Within transition-state theory on rev-vdW-DF2//r²SCAN+rVV10, the reaction SiH2Cl2(g) → SiH2Cl* + Cl* (dissociative adsorption) at two neighbouring atoms of a step's edge (bare Si and bare Si) on Si(001)-(2×1):H surface with SB steps of the nonrebonded type, bare only at the reaction site (slab model with a 4.73 nm² lateral cell) (remark: r2SCAN+rVV10 missed its lab check on barriers; a spin crossing wasn't calculated) is found to have a log10 of the number of barrier crossings per second per free site from the gas at 1 Torr, 400 °C of 2.6, a log10 of the number of barrier crossings per second per free site from the gas at 1 Torr, 600 °C of 2.4, a log10 of the number of barrier crossings per second per free site from the gas at 1 Torr, 800 °C of 2.2, a log10 of the number of barrier crossings per second per free site from the gas at 1 Torr, 1000 °C of 2.2, a log10 k (s⁻¹) for barrier crossing from the adsorbed state, 400 °C of 11.3 and a log10 k (s⁻¹) for barrier crossing from the adsorbed state, 600 °C of 11.4.
The reaction H2O(g) → OH* + H* (dissociative adsorption; OH goes to the Si atom and H to the Ge atom) at the two atoms of one dimer (bare Si and bare Ge) on otherwise H-terminated Si(001)-(2×1) (slab model with a 2.36 nm² lateral cell) was studied in transition-state theory on RPBE//r²SCAN+rVV10 (remark: r2SCAN+rVV10 missed its lab check on barriers), where its log10 of the number of barrier crossings per second per free site from the gas at 1 Torr, 400 °C equals 1.8, its log10 of the number of barrier crossings per second per free site from the gas at 1 Torr, 600 °C equals 2.0, its log10 of the number of barrier crossings per second per free site from the gas at 1 Torr, 800 °C equals 2.1, its log10 of the number of barrier crossings per second per free site from the gas at 1 Torr, 1000 °C equals 2.2, its log10 k (s⁻¹) for barrier crossing from the adsorbed state, 400 °C equals 10.2 and its log10 k (s⁻¹) for barrier crossing from the adsorbed state, 600 °C equals 10.7.
The reaction Mo(CO)6 → Mo(CO)5* + CO (neutral ligand's displacement) on α-cristobalite SiO2(101) with 4.9 single silanols per nm² (1.63 nm² cell) was studied in transition-state theory on rev-vdW-DF2//r²SCAN+rVV10 (remark: not checked against measurements), where its log10 of the number of barrier crossings per second per free site from the gas at 1 Torr, 100 °C equals -12.0, its log10 of the number of barrier crossings per second per free site from the gas at 1 Torr, 200 °C equals -9.2, its log10 of the number of barrier crossings per second per free site from the gas at 1 Torr, 300 °C equals -7.4, its log10 of the number of barrier crossings per second per free site from the gas at 1 Torr, 400 °C equals -6.1, its log10 k (s⁻¹) for barrier crossing from the adsorbed state, 100 °C equals -5.0 and its log10 k (s⁻¹) for barrier crossing from the adsorbed state, 200 °C equals -1.3.
Within transition-state theory on rev-vdW-DF2//r²SCAN+rVV10, the reaction H2Se(g) → SeH* + H* (dissociative adsorption) at two bonded surface atoms (bare Ge and bare Ge) on Ge(110) surface with its remaining dangling bonds terminated by H (slab model with a 1.36 nm² lateral cell) (remark: r2SCAN+rVV10 missed its lab check on barriers) is found to have a log10 of the number of barrier crossings per second per free site from the gas at 1 Torr, 300 °C of 4.6, a log10 of the number of barrier crossings per second per free site from the gas at 1 Torr, 400 °C of 4.2, a log10 of the number of barrier crossings per second per free site from the gas at 1 Torr, 500 °C of 4.0, a log10 k (s⁻¹) for barrier crossing from the adsorbed state, 300 °C of 10.5, a log10 k (s⁻¹) for barrier crossing from the adsorbed state, 400 °C of 10.8 and a log10 k (s⁻¹) for barrier crossing from the adsorbed state, 500 °C of 11.0.